Simulation summary

| formula | system | theory | remark | result |
|---|---|---|---|---|
| hydroxylated α-cristobalite SiO$_2$(101) (single silanols, 4.9 OH/nm²) | band of the Hf-O stretch of OH bonded to Hf (mixed with the Hf-O stretch of O bonded to two Hf; skeletal bend at Hf bonded to five O; one mode per cell) at the reacting site after the step Hf-O-H* + HfCl4 → Hf-O-HfCl3* + HCl (earlier: HfCl4 binds at O-H and loses Cl as HCl, then H2O replaces the grafted group's Cl with OH, releasing HCl (three times)), cell area 1.6 nm² | r2SCAN+rVV10 | the product may have lower forms | average length of the stretching bonds 1.959 Å; Cartesian force constant of the bonded pair projected onto the bond axis 20.3 eV/Å²; contribution of the assigned motion to the band 49 % |
| Si(111) slab with a single H atom adsorbed on every top-layer atom | band of the N-C stretch of CH3 bonded to N (mixed with the C-C stretch of CH3 bonded to C; 3 modes per cell) at the reacting site after the step Si-H* + Hf(NEtMe)4 → Si-Hf(NEtMe)3* + HNEtMe, cell area 1.2 nm² | rev-vdW-DF2 | the product may have lower forms | average length of the stretching bonds 1.459 Å |